Calculated properties

a mean-field microkinetic model on r2SCAN+rVV10//rev-vdW-DF2 (worse than guessing on published processes) run on thermal atomic layer deposition of Mo on Mo(321) from MoO₂I₂ and N₂H₄, with MoO₂I₂ dosed first, doses: 10 Pa for 2 s then 100 Pa for 10 s, with 5 s purges (remark: this model missed its lab check; every site acts as a step edge in the model; saturation is unsure, as dense layers rebuild the surface; no growth of Mo, with solid MoN favoured; that may be false, as this functional puts deposition too far uphill) finished: net per-cycle Mo growth at 100 °C = 0.00 atoms/nm², net per-cycle Mo growth at 200 °C = 0.00 atoms/nm²